{"formula": "LaPd₂Si₆Th", "sg": "P4mm", "case": "element: Pd", "xc": "r2SCAN, initial state alone", "mean initial-state estimate of the Pd 3d5/2 binding energy [eV]": 337.13, "range of the initial-state estimates of Pd 3d5/2 over the sites [eV]": 0.14}